First-principles data

- Cs2V5O13 (space group I4mm): HSE06 (remark: doubtful) computed largest gap near E_F 2.209 eV
- V3CoNi2 (space group P4/mmm): PET-OMat-S (machine-learned potential) E_form -0.18 eV/atom
- AuCu5Sn3Bi3 (space group P3m1), neutral Au_Sn center (site 2 of 3), 36-atom host supercell: PBEsol near-Fermi-level density of states (DOS, window half-width ≈ 0.4 eV) 0.373 states/eV per atom
- Ti2GaC MAX phase (space group P6_3/mmc), (10-10) surface plane, 5.3 Å thick film: r2SCAN near-Fermi-level density of states (DOS, window half-width ≈ 0.2 eV) 0.827 states/eV per atom